DFT results

## cubic In2O3, Mn replacing In (MnIn), In site of C2 symmetry, q = +1, 3 unpaired electrons
DFT (PBEsol) results
on-site force constant of Mn (softest direction): 17.9 eV/Å²
on-site force constant of Mn (intermediate direction): 19.3 eV/Å²
on-site force constant of Mn (stiffest direction): 20.8 eV/Å²